DFT results

AuTlCl2 (R-3m) was studied in r2SCAN+rVV10, where its electrons per atom (filled shells, Tl 6s) equals 1.9, its band centre from the valence band top (filled shells, Tl 6s) equals -3.59 eV, its electrons per atom (filled shells, Tl 6p) equals 0.8, its electrons per atom (filled shells, Au 5d) equals 9.6, its band centre from the valence band top (filled shells, Au 5d) equals -1.61 eV and its electrons per atom (filled shells, Cl 3p) equals 5.4.
Within r²SCAN, PtThH (P21/m) is found to have a states at the Fermi level per eV per atom of its element (Th 6d) of 0.58, a states at the Fermi level per eV per atom of its element (Th 5f) of 0.23, a states at the Fermi level per eV per atom of its element (Pt 5d) of 0.12 and a states at the Fermi level per eV per atom of its element (H 1s) of 0.033.